Simulation summary

compound & space group & system & lab value & functional & remark & result \\
\hline
C₂Hf₂N₃Zr₃ (110) & I4/mmm & t_film = 6.9 Å & - & HSE12s & doubtful: it includes the strain energy of another functional's geometry & surface energy γ 1.69 J/m2 \\
CoAl3 & P63/mmc & (0001) surface, 7.5 Å film & - & rVV10 & - & N(E) within ~0.2 eV of EF 0.613 states/eV per atom \\
SSb₂Te₂ & - & neutral S vacancy (V_S) (3-fold site) in a sheet, 40-site supercell & - & HISS+SOC & doubtful: the cells may differ in a second way, such as a distortion that only some of them made, so their differences needn't come from the stated change & theoretical maximum bandgap in the neighbourhood of the Fermi energy 1.425 eV; theoretical HOMO-LUMO energy gap ΔEHL 1.425 eV \\
plutonium(III) oxysulfide (Pu₂O₂S) & P3̄m1 & P replacing S (P_S), on 1 of 6 sublattice sites & - & BEEF-vdW & - & total spin magnetic moment of the cell 59 Bohr magnetons; largest local spin magnetic moment μ_spin 4.964 Bohr magnetons \\
Li₂ScSe₄Y & P2/m & Hf replacing Sc (Hf_Sc), on 1 of 4 sublattice sites & - & optB88-vdW & doubtful: it includes the strain energy of another functional's geometry & substitution energy E_sub 1.44 eV \\
Cd2OS & I-42d & - & - & DFT-LDA & doubtful: it includes the strain energy of another functional's geometry & E_form -0.88 eV per atom \\
AgCu₃O₈Sc₄ & R3̄m & - & - & DFT (r2SCAN) & - & E_form -2.59 eV per atom \\
cadmium sulfide (CdS) & R3m & - & CdS (greenockite, P63mc): band gap 2.4 eV & hybrid DFT (HSE06) & - & theoretical smallest direct gap 2.135 eV \\
PdSiS3 & C2/m & Bi substituting for Pd, 1 in 6 & - & r2SCAN+rVV10 & - & cell parameter along the b axis 3.437 angstrom; unit cell dimension c 9.147 angstrom; average of the 4 shortest interatomic distances from the doping site 2.693 angstrom; change in average atomic volume 2.436 % \\
InOY₃ & P6₃/mmc & neutral In vacancy (V_In), 30-site supercell & - & r2SCAN+rVV10 & - & N(E) within ~0.4 eV of EF 0.944 states/eV per atom \\
Ni3Cu & C2/m & (010) surface, 3.7 Å film & - & MEAM (force field) & - & surface energy γ 1.78 J/m2 \\
AgHg₂I₅ & P1 & neutral I vacancy (V_I) (site 4 of 5), 32-atom supercell, elemental reference states & - & hybrid DFT (HSE06) & doubtful: it includes the strain energy of another functional's geometry & E_f 1.60 eV \\